Computed values

| crystal | symmetry | case | functional | remark | result | lab value |
|---|---|---|---|---|---|---|
| tetragonal Cd2SSe | P-4m2 | Te_{Se} defect, 1/8 substitution | DFT-HSE06 | - | calculated largest eigenvalue gap in the neighborhood of the Fermi level 1.588 eV; calculated highest occupied to lowest unoccupied eigenvalue gap 1.588 eV | - |
| rhombohedral Pb3Mg2S3Se2 | R3m | - | DFT-r2SCAN | - | enthalpy of formation -1.0 eV/atom | - |
| rhombohedral SiGe | R3 | - | GFN1-xTB (tight binding) | - | calculated largest eigenvalue gap in the neighborhood of the Fermi level 0.326 eV; calculated highest occupied to lowest unoccupied eigenvalue gap 0.326 eV | Si0.5Ge0.5 (alloy, amorphous): optical gap = 1.45 eV (film, hydrogenated a-Si,Ge:H, about 50 at.% Ge, glow discharge, Tauc plot) |
| trigonal AlAu6La2 | P-3m1 | neutral Au_{La} defect, supercell size: 27 atoms | DFT-HSE06 | - | near-Fermi-level density of states (DOS, window half-width ≈ 0.4 eV) 0.320 states/eV per atom | - |
| cubic SnCo4Sb12 | Im-3 | - | DFT (LDA) | - | near-Fermi-level density of states (DOS, window half-width ≈ 0.4 eV) 0.350 states/eV per atom | - |
| orthorhombic SnCaBa | Pnma | - | PBEsol+D3(BJ) | doubtful: it includes the strain energy of another functional's geometry | enthalpy of formation -0.8 eV/atom | - |
| tetragonal NiTi2 | I4/mcm | neutral Ni_{Ti} defect, 24-atom cell, Ni-rich growth conditions | r2SCAN+rVV10 | - | defect formation enthalpy ΔHf -0.6 eV | - |
| paratellurite (TeO2) | - | H_{O} defect, 1/16 substitution | DD-r2SCANH | - | calculated highest occupied to lowest unoccupied eigenvalue gap 1.933 eV; total magnetization of the cell 1 Bohr magnetons; largest local spin magnetic moment μ_spin 0.471 Bohr magnetons | - |
| monoclinic In5As3S3 | Pm | Zn_{In} defect (next to 4 As), 1/15 substitution | DFT (LDA) | doubtful: it includes the strain energy of another functional's geometry | ΔE_sub 0.5 eV | - |
| tetragonal MgRb2Cl2Br2(001) surface | I4/mmm | thickness t = 8.4 Å | optPBE-vdW | - | IP 6.3 eV | - |
| tetragonal Pd7V(100) surface | I4/mmm | thickness t = 7.7 Å | DFT-r2SCAN | - | mean distance to the closest neighbouring atom 2.581 Å; film thickness (nucleus to nucleus) 6.091 Å; smallest interatomic separation 2.424 Å | - |
| Li4SrBi2 | R-3m | (11-20) surface, 7.2 Å film | HSE12+SOC | - | calculated smallest valence-to-conduction band gap at the same k-point 0.666 eV | - |
| monoclinic Ag3KRb2C6 | C2/m | - | TM | - | enthalpy of formation 0.4 eV/atom | - |
| hexagonal Mn2Te3(10-11) surface | P63/mcm | thickness t = 4.0 Å | MACE-MPA-0 (machine-learned potential) | - | E_surf 0.3 J/m^2 | - |
| tetragonal Au2Pd9Pt | P4/mmm | - | DFT-HSE06 | - | near-Fermi-level density of states (DOS, window half-width ≈ 0.4 eV) 0.980 states/eV per atom | - |
| WTaAs3 | C2/m | (100) surface, 5.5 Å film | PET-MAD-S 1.6 (machine-learned potential) | - | E_surf 0.7 J/m^2 | - |